Computed values

Q: What does r²SCAN give for Bi substituting for Sb in Mg6GaSb [Pmm2] (1 in 4)?
A: The lattice constant a is 5.069 Å, the lattice constant b is 6.232 Å, the lattice constant c is 5.517 Å, the mean distance from the doped site to its 12 nearest neighbours is 3.188 Å and the change in volume per atom is 0.945 %.

Q: What does r2SCAN+D3(BJ) give for HfZrS4 [No. 12]?
A: The lattice constant a is 13.29 Å, the lattice constant b is 3.645 Å, the lattice constant c is 6.313 Å and the β of the conventional cell is 118.3 °.

Task: estimate the PBE result for As substituting for S (site 2 of 3) in Li2CdSnS4 [Pmn21] (1 in 16).
Answer: lattice constant a 7.994 Å, lattice constant b 7.124 Å, lattice constant c 6.657 Å, mean distance from the doped site to its 4 nearest neighbours 2.661 Å and change in volume per atom 1.297 %

Task: estimate the PBEsol result for zirconium-site antimony in Ruddlesden-Popper Ba2ZrO4 (1/5 substitution).
Answer: lattice constant a 4.194 Å, lattice constant c 13.43 Å, mean distance from the doped site to its 6 nearest neighbours 2.142 Å and change in volume per atom 0.593 %